{"formula": "CaZrAg2Pb2", "sg": "P-62m", "case": "pressurized to 2 GPa", "xc": "r2SCAN+rVV10", "volume [Å³/atom]": 22.8}
{"formula": "TiZr2Al", "sg": "R-3m", "case": "-0.8% uniaxial strain along [11-20]", "xc": "EAM (force field)", "energy relative to the unstrained cell [meV/atom]": 0.183, "uniaxial stress, positive in tension [GPa]": -0.336}
{"formula": "InGaAl4N6", "sg": "Cm", "xc": "SevenNet-l3i5 (machine-learned potential)", "remark": "without LO-TO splitting", "highest zone-center phonon frequency [cm-1]": 750}
{"formula": "HfZr2SnO8", "sg": "C222", "case": "fixed HfZr2TiO8 cell", "xc": "HSE06", "theoretical smallest direct gap [eV]": 6.066}
{"formula": "ZrSi3O8", "sg": "C2/m", "xc": "HSE06", "theoretical band gap [eV]": 4.86}
{"formula": "graphite (C)", "sg": "P63/mmc", "case": "+2% biaxial strain in the (0001) plane", "xc": "LDA", "remark": "without LO-TO splitting", "highest zone-center phonon frequency [cm-1]": 1468, "experimental value": "unstrained C (graphite, P63/mmc): highest zone-centre phonon = 1587 cm⁻¹ (single crystal, E1u mode, infrared-active)"}
{"formula": "SnSi4Ge5", "sg": "I-4m2", "xc": "GFN1-xTB (tight binding)", "shear modulus (Hill average) [GPa]": 33.88, "Young's modulus (Hill average) [GPa]": 88.18, "elastic constant C11 [GPa]": 126.7, "elastic constant C12 [GPa]": 39.02, "elastic constant C13 [GPa]": 57.08}
{"formula": "WReSe4", "sg": "P-6m2", "xc": "PET-OMat-S (machine-learned potential)", "remark": "doubtful: it includes the strain energy of another functional's geometry", "formation energy [eV/atom]": -0.32}
{"formula": "PbSi7C8", "sg": "P3m1", "case": "pressurized to 5 GPa", "xc": "GFN1-xTB (tight binding)", "lowest optical phonon at the zone centre (negative if imaginary) [cm⁻¹]": 59.38}
{"formula": "Tl6SiGeF14", "sg": "Cmmm", "xc": "revPBE", "remark": "doubtful", "hole mass (harmonic mean over directions) [m_e]": 1.203}
{"formula": "MgZnSe2", "sg": "R-3m", "case": "pressurized to 1.5 GPa", "xc": "WC", "theoretical band gap [eV]": 0.28}
{"formula": "Fe2CoNi5", "sg": "Pmmm", "xc": "EAM (force field)", "volume [Å³/atom]": 11.1}